LiAg4F5 in I4 by r²SCAN shifted to the HSE06 gap -> no(589 nm) 2.15, n (E ∥ c, λ = 589 nm) 2.26
K3Pr2ErTe6 in C2/m by r²SCAN+rVV10 shifted to the HSE06 gap -> index of refraction at 589 nm for light polarized perpendicular to the ab-plane 2.60, refractive index along the b axis at 589 nm 2.95, refractive index n along [100] at λ = 589 nm 2.95
MgCdTe2 in R3m by r²SCAN shifted to the HSE06 gap+SOC -> no(589 nm) 2.78, n (E ∥ c, λ = 589 nm) 2.73
BaCrF4 in I4/mcm by r²SCAN+U shifted to the HSE06 gap -> no(589 nm) 1.53, n (E ∥ c, λ = 589 nm) 1.52
C9H12N2O2S in P21 by r²SCAN+rVV10 shifted to the HSE06 gap -> refractive index along the b axis at 589 nm 1.69, RI at 589 nm (vibration direction 21° from a) 1.69, principal refractive index at 589 nm (axis inclined 31° to c) 1.81
K3IrO3 in P6_3/mmc by r²SCAN shifted to the HSE06 gap -> no(589 nm) 1.87, n (E ∥ c, λ = 589 nm) 1.79
NaBaNpBr6 in P-31c by r²SCAN+rVV10 shifted to the HSE06 gap -> no(589 nm) 1.76, n (E ∥ c, λ = 589 nm) 1.74
C17H11NdO11 in P-1 by r²SCAN+rVV10 shifted to the HSE06 gap -> index of refraction at 46° to the b-axis for a wavelength of 589 nm 1.58, principal refractive index at 589 nm (axis inclined 34° to c) 1.96, RI at 589 nm (vibration direction 37° from a) 1.97
Cs2FeMoS4 in Fddd by r²SCAN+rVV10 shifted to the HSE06 gap -> refractive index n along [100] at λ = 589 nm 2.21, refractive index along the b axis at 589 nm 2.14, n (E ∥ c, λ = 589 nm) 2.14
SeO2 in Cc by r²SCAN+rVV10 shifted to the HSE06 gap -> principal refractive index at 589 nm (axis inclined 28° to c) 1.88, RI at 589 nm (vibration direction 56° from a) 2.05, refractive index along the b axis at 589 nm 2.06; vs experiment: SeO2 (P42/mbc): refractive index = 1.76 (at 589 nm, in the basal plane)
IrSF in P3m1 by r²SCAN+rVV10 shifted to the HSE06 gap -> no(589 nm) 3.41, n (E ∥ c, λ = 589 nm) 2.40
CmI2Cl in C2/m by r²SCAN+rVV10 shifted to the HSE06 gap -> principal refractive index at 589 nm (axis inclined 45° to c) 1.94, refractive index along the b axis at 589 nm 1.97, RI at 589 nm (vibration direction 26° from a) 2.05
Ba3Sc2O5I2 in I4/mmm by r²SCAN+rVV10 shifted to the HSE06 gap -> no(589 nm) 2.07, n (E ∥ c, λ = 589 nm) 2.09
Pu2Cl3F2 in C2/m by r²SCAN shifted to the HSE06 gap -> principal refractive index at 589 nm (axis inclined 36° to c) 1.66, RI at 589 nm (vibration direction 31° from a) 1.98, index of refraction at 40° to the b-axis for a wavelength of 589 nm 2.07
RbLiIrCl6 in P312 by r²SCAN+rVV10 shifted to the HSE06 gap -> no(589 nm) 1.61, n (E ∥ c, λ = 589 nm) 1.93
Mg3MoN4 in Pmn2_1 by r²SCAN shifted to the HSE06 gap -> refractive index n along [100] at λ = 589 nm 2.37, refractive index along the b axis at 589 nm 2.36, n (E ∥ c, λ = 589 nm) 2.39